DFT results

compound  space group  functional  result
V2W5Cr  No. 55  r2SCAN  calculated electronic band gap Eg with SOC included 0.00 eV
La3Ga3Al2SnO14  No. 150  r2SCAN  Ga NQCC (absolute value) 25.8 MHz; maximum gallium nuclear quadrupole resonance (NQR) frequency 12.9 MHz; Al-site Vzz -1.80 ×10²¹ V/m²; η of the EFG at Al 0.00; Al NQCC (absolute value) 6.39 MHz; maximum aluminum nuclear quadrupole resonance (NQR) frequency 1.92 MHz
Mg4Pd5Bi  No. 123  r2SCAN  absorption cross section per unit volume of a small sphere in water from 400 to 700 nm 24 μm²/μm³; absorption cross section per unit volume of a small sphere in water from 700 to 1350 nm 4.3 μm²/μm³
Ca2Ag2Ga  Immm  r2SCAN  T_lum (film thickness 10 nm) 40 %; width of the hyperbolic frequency range 0.00 eV; average interband dielectric loss factor ε″ over the 800–2500 nm band 42